Computed values

CdZnSn2Sb4 (I-4)
functional: Boltzmann equation in r2SCAN+rVV10
relative coherence contribution to the lattice thermal conductivity at 300 K (BTE, r2SCAN): 1.13 %
mean phonon Γ/ω (r2SCAN+vdW, 300 K): 1.2 %

sodium magnesium silicide Na2MgSi (F-43m, #216)
functional: Boltzmann equation in r2SCAN+rVV10
relative coherence contribution to the lattice thermal conductivity at 300 K (BTE, r2SCAN): 13.18 %
ratio of maximum to minimum directional lattice thermal conductivity at 300 K from the Boltzmann transport equation with the r2SCAN functional: 1.00
smallest principal value of the lattice thermal conductivity tensor at 300 K from the Boltzmann transport equation with r²SCAN: 1.94 W m-1 K-1
average phonon linewidth-to-frequency ratio at 300 K from the Boltzmann transport equation with r2SCAN: 4.00 %
average κL at 300 K (BTE, r2SCAN): 1.94 W m-1 K-1

gallium aluminum oxide GaAl3O6 (P-1, #2)
functional: Boltzmann equation in r2SCAN
relative coherence contribution to the lattice thermal conductivity at 300 K (BTE, r2SCAN): 2.60 %
ratio of maximum to minimum directional lattice thermal conductivity at 300 K from the Boltzmann transport equation with the r2SCAN functional: 1.27
smallest principal value of the lattice thermal conductivity tensor at 300 K from the Boltzmann transport equation with r²SCAN: 19.24 W m-1 K-1
average phonon linewidth-to-frequency ratio at 300 K from the Boltzmann transport equation with r2SCAN: 0.82 %
average κL at 300 K (BTE, r2SCAN): 22.27 W m-1 K-1
mean phonon thermal conductivity κph at 300 K and 20 nm grain size calculated with the r2SCAN functional: 6.7 W m-1 K-1

PbSn2GeTe4 (Cm, #8)
functional: Boltzmann equation in r2SCAN+rVV10
relative coherence contribution to the lattice thermal conductivity at 300 K (BTE, r2SCAN): 26.47 %
ratio of maximum to minimum directional lattice thermal conductivity at 300 K from the Boltzmann transport equation with the r2SCAN functional: 1.69
smallest principal value of the lattice thermal conductivity tensor at 300 K from the Boltzmann transport equation with r²SCAN: 0.60 W m-1 K-1
average phonon linewidth-to-frequency ratio at 300 K from the Boltzmann transport equation with r2SCAN: 4.53 %
average κL at 300 K (BTE, r2SCAN): 0.84 W m-1 K-1

magnesium zinc selenide Mg4ZnSe5 (R3m, #160)
functional: Boltzmann equation in r2SCAN+rVV10
relative coherence contribution to the lattice thermal conductivity at 300 K (BTE, r2SCAN): 0.98 %
κL,max/κL,min (r2SCAN+vdW, 300 K): 1.4
smallest principal value of the lattice thermal conductivity tensor at 300 K from r²SCAN with van der Waals interactions: 10.8 W m-1 K-1
mean phonon Γ/ω (r2SCAN+vdW, 300 K): 0.8 %
average κL at 300 K (BTE, r2SCAN): 13.62 W m-1 K-1

magnesium mercury zinc sulfide MgHgZn2S4 (I-42m, #121)
functional: Boltzmann equation in r2SCAN
relative coherence contribution to the lattice thermal conductivity at 300 K (BTE, r2SCAN): 3.43 %
maximum-to-minimum directional phonon thermal conductivity ratio at 300 K from the r²SCAN functional: 1.5
κ_lat along the lowest-conductivity axis (T = 300 K, r²SCAN): 2.69 W m-1 K-1
mean relative phonon linewidth at 300 K (r2SCAN): 1.8 %
average κL at 300 K (BTE, r2SCAN): 3.54 W m-1 K-1

Lu4HfGe2O12 (Pmmn, #59)
functional: Boltzmann equation in r2SCAN
relative coherence contribution to the lattice thermal conductivity at 300 K (BTE, r2SCAN): 3.92 %
ratio of maximum to minimum directional lattice thermal conductivity at 300 K from the Boltzmann transport equation with the r2SCAN functional: 1.19
smallest principal value of the lattice thermal conductivity tensor at 300 K from the Boltzmann transport equation with r²SCAN: 11.85 W m-1 K-1
average phonon linewidth-to-frequency ratio at 300 K from the Boltzmann transport equation with r2SCAN: 1.31 %
directionally averaged lattice contribution to the thermal conductivity at 300 K (DFT, r2SCAN): 12.8 W m-1 K-1

gamma-MgH2 (Pbcn)
functional: Boltzmann equation in r2SCAN
relative coherence contribution to the lattice thermal conductivity at 300 K (BTE, r2SCAN): 1.01 %
ratio of maximum to minimum directional lattice thermal conductivity at 300 K from the Boltzmann transport equation with the r2SCAN functional: 1.31
smallest principal value of the lattice thermal conductivity tensor at 300 K from the Boltzmann transport equation with r²SCAN: 17.85 W m-1 K-1
average phonon linewidth-to-frequency ratio at 300 K from the Boltzmann transport equation with r2SCAN: 0.97 %
directionally averaged lattice contribution to the thermal conductivity at 300 K (DFT, r2SCAN): 20.4 W m-1 K-1

tetragonal PbTiO3 (P4mm)
functional: Boltzmann equation in r2SCAN
relative coherence contribution to the lattice thermal conductivity at 300 K (BTE, r2SCAN): 6.00 %
ratio of maximum to minimum directional lattice thermal conductivity at 300 K from the Boltzmann transport equation with the r2SCAN functional: 1.81
smallest principal value of the lattice thermal conductivity tensor at 300 K from the Boltzmann transport equation with r²SCAN: 3.69 W m-1 K-1
average phonon linewidth-to-frequency ratio at 300 K from the Boltzmann transport equation with r2SCAN: 3.50 %
directionally averaged lattice contribution to the thermal conductivity at 300 K (DFT, r2SCAN): 5.7 W m-1 K-1
experimental value: thermal conductivity 2 W/(m K) (single crystal)

potassium magnesium antimonide KMgSb (P4/nmm, #129)
functional: Boltzmann equation in r2SCAN+rVV10
relative coherence contribution to the lattice thermal conductivity at 300 K (BTE, r2SCAN): 1.67 %
ratio of maximum to minimum directional lattice thermal conductivity at 300 K from the Boltzmann transport equation with the r2SCAN functional: 2.85
smallest principal value of the lattice thermal conductivity tensor at 300 K from the Boltzmann transport equation with r²SCAN: 1.88 W m-1 K-1
average phonon linewidth-to-frequency ratio at 300 K from the Boltzmann transport equation with r2SCAN: 1.33 %
average κL at 300 K (BTE, r2SCAN): 4.20 W m-1 K-1

GaP3N6 (I-42d)
functional: Boltzmann equation in r2SCAN
relative coherence contribution to the lattice thermal conductivity at 300 K (BTE, r2SCAN): 1.21 %
ratio of maximum to minimum directional lattice thermal conductivity at 300 K from the Boltzmann transport equation with the r2SCAN functional: 1.12
κ_lat along the lowest-conductivity axis (T = 300 K, r²SCAN): 34.7 W m-1 K-1
average phonon linewidth-to-frequency ratio at 300 K from the Boltzmann transport equation with r2SCAN: 0.45 %
average κL at 300 K (BTE, r2SCAN): 37.45 W m-1 K-1

lutetium copper oxide LuCuO2 (Pnma, #62)
functional: Boltzmann equation in r2SCAN
relative coherence contribution to the lattice thermal conductivity at 300 K (BTE, r2SCAN): 2.51 %
ratio of maximum to minimum directional lattice thermal conductivity at 300 K from the Boltzmann transport equation with the r2SCAN functional: 1.83
κ_lat along the lowest-conductivity axis (T = 300 K, r²SCAN): 5.40 W m-1 K-1
average phonon linewidth-to-frequency ratio at 300 K from the Boltzmann transport equation with r2SCAN: 1.44 %
average κL at 300 K (BTE, r2SCAN): 7.37 W m-1 K-1

Ga3AlO6 (R-3)
functional: Boltzmann equation in r2SCAN
relative coherence contribution to the lattice thermal conductivity at 300 K (BTE, r2SCAN): 5.51 %
ratio of maximum to minimum directional lattice thermal conductivity at 300 K from the Boltzmann transport equation with the r2SCAN functional: 1.29
smallest principal value of the lattice thermal conductivity tensor at 300 K from the Boltzmann transport equation with r²SCAN: 11.45 W m-1 K-1
average phonon linewidth-to-frequency ratio at 300 K from the Boltzmann transport equation with r2SCAN: 1.62 %
average κL at 300 K (BTE, r2SCAN): 12.54 W m-1 K-1
mean phonon thermal conductivity κph at 300 K and 20 nm grain size calculated with the r2SCAN functional: 4.1 W m-1 K-1

Rb2Tl2HgMn5Te8 (Pba2, #32)
functional: Boltzmann equation in r2SCAN+rVV10
relative coherence contribution to the lattice thermal conductivity at 300 K (BTE, r2SCAN): 49.17 %
average phonon linewidth-to-frequency ratio at 300 K from the Boltzmann transport equation with r2SCAN: 7.98 %

Zr3WN6 (Cmc21)
functional: Boltzmann equation in r2SCAN
relative coherence contribution to the lattice thermal conductivity at 300 K (BTE, r2SCAN): 6.39 %
ratio of maximum to minimum directional lattice thermal conductivity at 300 K from the Boltzmann transport equation with the r2SCAN functional: 1.67
smallest principal value of the lattice thermal conductivity tensor at 300 K from the Boltzmann transport equation with r²SCAN: 4.63 W m-1 K-1
average phonon linewidth-to-frequency ratio at 300 K from the Boltzmann transport equation with r2SCAN: 1.68 %
directionally averaged lattice contribution to the thermal conductivity at 300 K (DFT, r2SCAN): 6.5 W m-1 K-1

Ge3As2P (C2/m, #12)
functional: Boltzmann equation in r2SCAN+rVV10
relative coherence contribution to the lattice thermal conductivity at 300 K (BTE, r2SCAN): 0.36 %
κL,max/κL,min (r2SCAN+vdW, 300 K): 14.2
smallest principal value of the lattice thermal conductivity tensor at 300 K from the Boltzmann transport equation with r²SCAN: 2.38 W m-1 K-1
mean phonon Γ/ω (r2SCAN+vdW, 300 K): 0.4 %
average κL at 300 K (BTE, r2SCAN): 16.78 W m-1 K-1